First-principles data

With r2SCAN meta-GGA, we obtain for Ni3RhSe4 (No. 215) a small-sphere absorption in water over the 400–700 nm range of 32 μm²/μm³ and a small-sphere absorption in water over the 700–1350 nm range of 5.3 μm²/μm³. Calculations on CaFeRuB2 (No. 119) with r2SCAN meta-GGA yield a Fe 3d orbital occupancy per atom of 6.8, a barycentre of the filled part of the Fe 3d band referenced to the Fermi energy of -2.56 eV, a Ru 4d orbital occupancy per atom of 7.3, a barycentre of the filled part of the Ru 4d band referenced to the Fermi energy of -3.37 eV, a B 2p orbital occupancy per atom of 2.6 and a barycentre of the filled part of the B 2p band referenced to the Fermi energy of -3.28 eV. Calculations on Li4Pt2PbGe (No. 115) with r2SCAN meta-GGA yield a Fermi-level DOS including spin-orbit effects of 0.34 per eV per atom. Calculations on Eu2AlTiO6 (No. 14) with r2SCAN meta-GGA yield a Ti quadrupolar coupling magnitude of 2.07 MHz and a maximum titanium nuclear quadrupole resonance (NQR) frequency of 0.442 MHz. Calculations on La4CeTh3N8 (No. 166) with r2SCAN meta-GGA yield a Ce spin moment magnitude (with SOC) of 0.68 μB. With r2SCAN meta-GGA, we obtain for RaTcH9 (P63/mmc) an atomic volume of 11.1 Å^3/atom. Calculations on Mg2TiAu3 (No. 123) with r2SCAN meta-GGA yield a compression modulus of 107 GPa. With r2SCAN+U, we obtain for gillespite-type SrCrSi4O10 an elastic stiffness C11 of 203 GPa, an elastic stiffness C12 of 93.8 GPa, an elastic stiffness C13 of 62.1 GPa, an elastic stiffness C33 of 108 GPa, an elastic stiffness C44 of 22.5 GPa and an elastic stiffness C66 of 65.3 GPa. Calculations on AsSeCl (No. 14) with r2SCAN + spin-orbit coupling yield a hole-band spin splitting of 0.00 meV, a valence-band spin-splitting coefficient α of 0.00 eV Å, a magnitude of the conduction-band spin splitting of 0.00 meV and a spin-splitting coefficient α for conduction electrons of 0.00 eV Å. Calculations on La3Zn2Si3 (Cmcm) with r2SCAN meta-GGA yield an atomic volume of 23.4 Å^3/atom. Calculations on NaCl-type neptunium antimonide with r2SCAN+rVV10 yield an average Bader volume of Np of 24.2 Å³ and an average Bader volume of Sb of 38.7 Å³. Calculations on ordered CsI0.25Cl0.75 (No. 65) with r2SCAN + spin-orbit coupling yield a hole-band spin splitting of 0.00 meV, a valence-band spin-splitting coefficient α of 0.00 eV Å, a magnitude of the conduction-band spin splitting of 0.00 meV and a spin-splitting coefficient α for conduction electrons of 0.00 eV Å.